Simulation summary

PBEsol run on VCoSi in F-43m, cubic (remark: doubtful) finished: static εr = 42
PBEsol run on Ta2ZrWC3 in R3m, on the lattice of Ta2NbWC3 finished: electronic density of states near the Fermi level (within about 0.2 eV) = 0.443 states/eV per atom
WC run on ordered Zn1.5Cd0.5InPN4 in P1, triclinic finished: CBM effective mass = 0.24 m_e
HISS run on NiPdZn10 in C2/m, monoclinic finished: electronic density of states near the Fermi level (within about 0.4 eV) = 0.201 states/eV per atom
PBEsol run on Sc4CB in P2/m, monoclinic finished: lowest ω_opt(Γ) (< 0 if imaginary) = 151.0 cm⁻¹
HISS run on TiWO5 in Amm2, orthorhombic (remark: doubtful) finished: theoretical smallest valence-to-conduction band gap at the same k-point = 1.836 eV
r2SCAN run on NbZn3Pt4 in I4/mmm, tetragonal finished: density = 14.86 g cm⁻³, nearest-neighbor distance averaged over all atoms = 2.724 angstrom, cell length a = 5.723 angstrom, c-axis length = 7.296 angstrom, avg. distance from Nb to its 12 NNs = 2.770 angstrom, avg. distance from Zn to its 12 NNs = 2.770 angstrom
PBEsol run on BaZn2GaSn in I4mm, tetragonal finished: second-order elastic constant C33 = 83.33 GPa, second-order elastic constant C44 = 28.32 GPa, free-carrier plasma energy averaged over all directions = 4.685 eV, intraband plasma energy for polarisation parallel to the basal plane = 4.803 eV, free-carrier plasma energy in the c direction = 4.438 eV, direction-averaged ρλ = 17.76 10⁻¹⁶ Ω m²
MACE-MPA-0 (machine-learned potential) run on NbRuSb half-Heusler, biaxially strained by -1.2% in the (001) plane finished: strain energy per atom = 6.652 meV/atom, mean biaxial stress (tension positive) = -4.566 GPa
PET-OMAD-S (machine-learned potential) run on MgBeZn2S4 in R3m, rhombohedral (remark: without LO-TO splitting) finished: highest optical phonon frequency at Γ = 597 cm⁻¹
PBEsol run on SrHfO3 in Cmcm, +2% biaxial strain in the (001) plane finished: lowest ω_opt(Γ) (< 0 if imaginary) = -75.79 cm⁻¹, mean high-frequency relative permittivity = 4.476, polarization-averaged long-wavelength refractive index = 2.116
PET-OMat-S (machine-learned potential) run on Ta2CrTiMn2 in C2/m, monoclinic finished: volume per atom = 14 Å^3/atom
SevenNet-l3i5 (machine-learned potential) run on RbIrSe2 in R3m, rhombohedral finished: bulk elastic modulus = 58 GPa
vdW-DF3-opt2 run on NaLiZnPbSe4 in Pc, monoclinic finished: heat of formation = -0.6 eV atom⁻¹
SevenNet-l3i5+D3(BJ) (machine-learned potential) run on zinc indate in R3m, rhombohedral finished: volume per atom = 13 Å^3/atom
BEEF-vdW run on SrAu2PdGe in Imm2, orthorhombic finished: heat of formation = -0.5 eV atom⁻¹
LDA run on Ni2CuIn in Pmmm, orthorhombic finished: volume per atom = 12 Å^3/atom
PET-OMat-S (machine-learned potential) run on Cs2TiBr4Cl2 in I4/mmm, tetragonal finished: isotropic shear modulus μ (Hill approximation) = 4.16 GPa, aggregate Young's modulus Y (VRH) = 10.71 GPa, second-order elastic constant C11 = 13.98 GPa, second-order elastic constant C12 = 4.12 GPa, second-order elastic constant C13 = 6.45 GPa, second-order elastic constant C33 = 13.56 GPa
MACE-MPA-0 (machine-learned potential) run on MgAlIn2 in I-4m2, -3% biaxial strain in the (001) plane finished: volume per atom = 22 Å^3/atom
PET-OMAD-S (machine-learned potential) run on CuHg2AlSe2S2 in Fmm2, orthorhombic finished: isotropic shear modulus μ (Hill approximation) = 20.14 GPa, aggregate Young's modulus Y (VRH) = 54.66 GPa, highest Γ-point phonon frequency of the simulation cell = 393.2 cm⁻¹, enthalpy of mixing ΔH_mix from the I-42m end members CuHg2AlS4 and CuHg2AlSe4 = 6.310 meV/atom, ν_VRH = 0.357, longitudinal acoustic velocity (polycrystalline average) = 3.750 km/s
PBEsol run on ordered In0.8Ga0.2N in R3m, rhombohedral finished: bulk elastic modulus = 142 GPa
r2SCAN run on In3Ga3Sb2P4 in Cm, +1.6% biaxial strain in the (001) plane finished: volume per atom = 26 Å^3/atom
HSEsol+SOC run on La2IrRh in Fm-3m, cubic finished: theoretical bandgap = 0.0 eV
PBEsol run on BiSbO3 in Pna21, orthorhombic, -1.5% [100] uniaxial strain (remark: without LO-TO splitting) finished: highest optical phonon frequency at Γ = 636 cm⁻¹